Simulation summary

When a-InGaZnO4:H_i (mean over 7 sites with 1 In + 1 Ga around the site, Fermi level at the conduction band minimum, against ½H2) is calculated with HSE06 (remark: a learned potential made the glass; not checked against measurements), the formation energy (charge -1, counting only the hydride at -1) is 1.16 eV.